4H-SiC (P63mc), Sb on Si's site, 4H polytype, hexagonal (h) Si site, charge +1
functional: PBEsol (partly with r2SCAN force constants) + T-matrix
remark: not checked against measurements; the defect's scattering is probably a little low; a weak resonance can come from the cell's size; from a small supercell, whose images affect the defect strongly
resonance frequency for phonon scattering: 4.6 THz